First-principles data

Task: estimate the DFT-HSE06 result for W on Hf's site near the interface of amorphous HfO2 on amorphous SiO2 (0.3 Å into the amorphous HfO2 from interface 2, at a site bonded to 7 O) (remark: one site in one model; shallow levels aren't counted; includes a wider rearrangement of the stack).
Answer: equilibrium trap charge state with E_F at E_v of a-HfO2 2 e and charge state of lowest formation energy at the conduction band minimum of amorphous HfO2 -4 e